DFT results

Hf8FeCoZn2 (space group I4/mmm) by r2SCAN (remark: doubtful: the cells may be in different spin or electronic states, so their differences needn't come from the stated change) → mixing energy relative to Hf₄FeZn and Hf₄CoZn in the P4/mmm structure -8.983 meV atom⁻¹